Simulation summary

amorphous Ga-Zn-O with Ga:Zn = 1:5, Ga atom (bonded to 4 O; 3.05 Å from the defect) at interstitial H (charge -1; as a hydroxyl; nearest metals Zn at 2.2 Å, Ga at 2.3 Å, Zn at 2.5 Å, Zn at 2.6 Å and Zn at 2.7 Å); DFT-r2SCAN (remark: such values missed their lab check; a learned potential made the glass; metals trap two of the electrons, and in HSE06 such forms are almost never as stable as charge +1; includes a lasting rearrangement of the glass); quadrupole interaction constant C_Q of the ⁷¹Ga nucleus: 14.0 MHz; asymmetry parameter of the nuclear quadrupole interaction: 0.46
β-gallia, $\mathrm{Mg_{Ga}}$, charge +1, spin 1, on the Ga site with 6 O at a mean 2.00 Å, about C1 symmetry, nucleus: Ga with 4 O at 1.81 to 1.90 Å, 4.58 Å from the atom with the most spin; DFT-HSE06 (remark: the isotropic part lacks core polarization); smallest-magnitude principal value of the ⁶⁹Ga hyperfine tensor: -27.2 MHz; intermediate-magnitude principal value of the ⁶⁹Ga hyperfine tensor: -27.5 MHz; gallium-69 hyperfine parameter along the principal axis of strongest coupling: -28.4 MHz
polar orthorhombic (Pca21) HfO2 with Te on 3.12% of the cation sites, stress-free, one quasi-random Hf31TeO64 cell; r2SCAN+rVV10; average Bader charge of Te: 2.49 e; average Bader charge of Hf: 2.73 e; average Bader charge of O: -1.36 e
SiMe3Cl adsorbed on bare Ge(100), with buckled dimers (p(2×2)), molecular adsorption, coverage 0.78 nm⁻²; RPA@PBEsol//r2SCAN+rVV10 (remark: not checked against measurements); adsorption energy (negative if bound): -0.45 eV
the gas-phase abstraction Sc(MeCp)3 + H → Sc(cyclo[C(CH2)CHCHCHCH])(MeCp)2 + H2; PBE0-D3(BJ)//ωB97X-D3(BJ) (remark: the same calculation in ωB97M-V missed its lab check on transition metals' reaction enthalpies); molar reaction enthalpy Δ$_r$H at T = 298 K: -82.9 kJ/mol
gas-phase reaction Bi(NiPr2)3 → Bi(NiPr2)2 + NiPr2; PBE0-D3(BJ); initial-state Bi-N bond length for the ligand that is lost: 2.154 angstrom; summed Wiberg-Mayer bond order to the departing ligand: 0.81; relaxed force constant of the dissociating bond: 205 N/m; Q$_{Bader}$(L), L = leaving ligand, reactant geometry: -0.50 e; electronic dissociation energy to unrelaxed fragments: 208 kJ/mol
the gas-phase protolysis Al(C2H5)3 + HCl → Al(C2H5)2Cl + C2H6; transition-state theory with Eckart tunneling on ωB97M-V//ωB97X-D3(BJ) (remark: this method missed its lab check on rates; overstated, as the saddle lies below the reactants); log10 k at 100 °C (high-pressure limit, k in cm³ molecule⁻¹ s⁻¹): -12.7; log10 k at 200 °C (high-pressure limit, k in cm³ molecule⁻¹ s⁻¹): -12.7; log10 k at 300 °C (high-pressure limit, k in cm³ molecule⁻¹ s⁻¹): -12.8; log10 k at 400 °C (high-pressure limit, k in cm³ molecule⁻¹ s⁻¹): -12.8
Sn-substituted anatase TiO$_2$ (1 Sn on Ti sites per 8 formula units), (101) epilayer, biaxial strain +2%, SG Cm; DFT (LDA) (remark: not checked against measurements); ΔE$_{strain}$ relative to the unstrained structure: 25.1 meV per formula unit; average in-plane stress σ$_{avg}$ (> 0 for tension): 5.7 GPa